Calculated properties

compound & space group & system & observed & method & calculated band gap [eV] \\
\hline
BaMg2Au & R3m & - & - & AM05 & 0.00 \\
Zn2CdS3 & Cmc21 & (110) surface, 5.8 Å film & - & HSE06@PBE & 3.39 \\
Cs4Sn2BrCl3I4 & C2/m & - & - & hybrid DFT (HSE06) & 2.06 \\
CsNa2TaS4 & I-42m & (100) surface, 7.2 Å film & - & DFT (PBEsol) & 2.65 \\
Be$_4$Si$_4$SbNAs$_6$ & P1 & - & - & DFT (r2SCAN) & 0.21 \\
francium sodium lithium telluride (Fr$_4$Na$_3$LiTe$_4$) & I$\bar{4}$2m & - & - & hybrid DFT (HSE06) & 2.46 \\
Sr2ZrO4 & Pbam & (010) surface, 5.1 Å film & - & DFT (r2SCAN) & 3.12 \\
magnesium lanthanum tin oxide (MgLa$_2$SnO$_6$) & R$\bar{3}$ & - & - & hybrid DFT (HSE06) & 6.06 \\
intermetallic NbSn$_2$ & I4/mmm & (100) face, 3.6 Å film & bulk NbSn2 (Fddd): band gap 0 eV (a metal, no gap) & HSEsol & 0.00 \\
Mg3Sc4Hf & P4/mmm & (110) surface, 6.8 Å film & - & hybrid DFT (HSE06) & 0.00 \\
titanium platinum gallium antimonide (Ti$_2$Pt$_2$GaSb) & I$\bar{4}$2d & (110) face, 6.4 Å film & - & hybrid DFT (HSE06) & 0.00 \\
Hg$_2$SeTe & Fdd2 & - & - & DFT (PBEsol) & 0.00 \\
intermetallic AlW$_4$ & I4/m & - & - & HISS & 0.00 \\
intermetallic Ca$_4$Pt$_2$Pd & R$\bar{3}$m & - & - & hybrid DFT (HSE06) & 0.00 \\
lithium lead oxide (Li$_2$PbO$_3$) & C2/c & (010) face, 13.9 Å film & - & HSEsol & 2.58 \\
Pt3Ag5 & P4/mmm & (110) surface, 9.9 Å film & - & hybrid DFT (HSE06) & 0.00 \\